Computed values

Formula	Space group	Method	Result
Mg2ZnSTe2	P3m1	GGA-PBE	mass density 3.801 g/cm3; average nearest-neighbor distance ⟨d_NN⟩ 2.603 Å; cell length a 4.334 Å; c 10.78 Å; average distance from the Mg site to its 4 nearest neighbors 2.715 Å
BaLaCd10	Pmmm	GGA-PBEsol	mass density 7.776 g/cm3; average nearest-neighbor distance ⟨d_NN⟩ 3.004 Å; cell length a 4.934 Å; b lattice parameter 7.062 Å; c 8.583 Å; mean first-shell distance at the Cd site 3.211 Å